Crystal; Space group; Case; Theory; Remark; Result
Cu2MgO4; I41/a; F on O's site; HSE06; further charges may be stable; "trap level Et − Ev (+/0) 1.31 eV; donor ionization energy (+/0) 0.81 eV"
La2GaN3 (lanthanum gallium nitride); C2/c; Si-for-Ga substitution; HSE06; -; "trap level Et − Ev (+/0) 2.61 eV; donor ionization energy (+/0) 0.01 eV"
HgCd2O3 (mercury cadmium oxide); R-3m; interstitial Cd; HSE06; further charges may be stable; "trap level Et − Ev (2+/+) 1.24 eV; trap depth Ec − Et (2+/+) 0.07 eV; trap level Et − Ev (+/0) 1.30 eV; donor ionization energy (+/0) 0.02 eV"
wurtzite ZnO; P63mc; Al on Zn's site next to N on O's site; HSE06; -; "trap level Et − Ev (+/0) 0.61 eV; donor ionization energy (+/0) 1.92 eV"